formula & system & functional & remark & ⁶⁷Zn quadrupolar coupling constant C_Q [MHz] \\
\hline
a-InGaZnO₄ at a low density of 5.24 g/cm³ & Zn atom (bonded to 4 O; 3.56 Å from the defect) at interstitial H (charge +1; as a hydroxyl; nearest metals In at 2.6 Å, Zn at 2.6 Å, Ga at 2.7 Å, In at 2.8 Å and Zn at 2.8 Å) & HSE06 on r2SCAN geometries & such values missed their lab check; a learned potential made the glass & 27.1 \\